| formula | case | theory | result |
|---|---|---|---|
| gaseous Ti2(C6H12O2)2(dmae)4 (C6H12O2 has SMILES CC(C)([O-])C(C)(C)[O-]) | from the crystal with space group P-1, 1 formula unit per primitive cell | rev-vdW-DF2 | permanent dipole moment 0.00 D; d_avg(Ti–O) 1.952 angstrom; d_avg(Ti–N) 2.331 angstrom; mean bridged Ti-Ti distance 3.340 Å |
| gaseous Si(CH3)3(cyclo[NSiH2NHSiH2]) | - | ωB97X-D3(BJ) | total dipole moment 0.30 D |
| gaseous Mo(C8H12Ge)(CO)3 (C8H12Ge has SMILES [CH2-][Ge]([CH3])([CH3])[c]1cc[cH-]c1) | from the crystal with space group P-1, 4 formula units per primitive cell | rev-vdW-DF2 | permanent dipole moment 4.47 D; d_avg(Mo–C) 2.231 angstrom; d_avg(Mo–Ge) 3.208 angstrom |
| an isolated pair of neutral Li and Y atoms | lowest electronic state found, positive if the Y end is positive | scalar-relativistic r2SCAN | dipole moment at a separation of 0.1 Å 0.31 D; dipole moment at a separation of 0.125 Å 0.23 D; dipole moment at a separation of 0.15 Å 0.21 D; dipole moment at a separation of 0.2 Å 0.29 D; dipole moment at a separation of 0.25 Å 0.41 D; dipole moment at a separation of 0.3 Å 0.41 D |
| gaseous Zr(OMe)4(OH2) | - | PBE0-D3(BJ) | permanent dipole moment 0.91 D; HOMO level -7.41 eV; calculated E_gap (HOMO-LUMO) 7.05 eV; zero-point vibrational energy (ZPVE) 499.9 kJ mol⁻¹; S°(298 K) 583 J/(mol K); harmonic wavenumber of the strongest infrared band 1208 1/cm |
| gaseous SiCl3(OAc) | name: (acetato)trichlorosilane | ωB97M-V without VV10//ωB97X-D3(BJ) | permanent dipole moment 2.52 D |
| gaseous SnMe3(NSi2H6) | NSi2H6: disilylamido | PBE0-D3(BJ) | permanent dipole moment 2.50 D; HOMO level -7.01 eV; calculated E_gap (HOMO-LUMO) 6.49 eV; zero-point vibrational energy (ZPVE) 431.3 kJ mol⁻¹; S°(298 K) 511 J/(mol K); harmonic wavenumber of the strongest infrared band 948 1/cm |
| gaseous NbF4(NiPr2) | - | PBE0-D3(BJ) | permanent dipole moment 5.24 D; HOMO level -7.81 eV; calculated E_gap (HOMO-LUMO) 5.57 eV; zero-point vibrational energy (ZPVE) 536.7 kJ mol⁻¹; S°(298 K) 529 J/(mol K); harmonic wavenumber of the strongest infrared band 687 1/cm |